Computed values

1. rhombohedral MgZr₂N (R3̄m): DFT-HSE06 (remark: doubtful: it includes the strain energy of another functional's geometry) E_f -0.95 eV atom⁻¹
2. KIrS2 (P-3m1): DFT-PBEsol elastic stiffness constant C13 39.67 GPa, elastic stiffness constant C33 112.4 GPa, elastic stiffness constant C44 31.50 GPa, polycrystalline Poisson's ratio ν (Hill average) 0.273, longitudinal sound velocity vl (polycrystalline) 4.654 km/s, shear sound speed (polycrystalline) 2.599 km/s